DFT results

Zr3AgZn2 in P4mm by PBEsol+SOC => D(E) averaged from about 0.2 eV below to about 0.2 eV above EF 0.695 states/eV per atom
Mg5Co in P4/mmm, No. 123 by HSE06 => calculated E_gap 0.00 eV
Sr2LaRuO6 in R-3, No. 148 by r2SCAN (remark: not the ground state) => heat of formation -2.63 eV/atom
Sc3In4Si2 in P-62m, No. 189 by PET-MAD-S 1.6 (machine-learned potential) => heat of formation -0.32 eV/atom
TiPt6Pd in P4/mmm, +1% biaxial strain in the (001) plane by MACE-MPA-0 (machine-learned potential) => lowest ω_opt(Γ) (< 0 if imaginary) 79.20 cm⁻¹
Na2H2ClF3 in Pm by r²SCAN+D3(BJ)-ATM => heat of formation -2.12 eV/atom
CsAgI2 in P4/nmm, No. 129 by r2SCAN => heat of formation -1.17 eV/atom
M-type LuTaO4, -1.5% uniaxial strain along [001], other dimensions held by PBEsol (remark: without LO-TO splitting) => highest-frequency Γ mode without LO–TO splitting 820 cm⁻¹
Pt2PdGa in P4/mmm, No. 123 by HSE06 => heat of formation -0.53 eV/atom
TiNiSi in C2/m, No. 12 by r²SCAN+rVV10 => D(E) averaged from about 0.2 eV below to about 0.2 eV above EF 0.677 states/eV per atom
Sr2Ta2O7 in C2/m by PBEsol (remark: without LO-TO splitting) => highest-frequency Γ mode without LO–TO splitting 874 cm⁻¹
NaBaAgHfSe4 in I-4, No. 82 by PBEsol => average volume per atom 28.1 Å^3/atom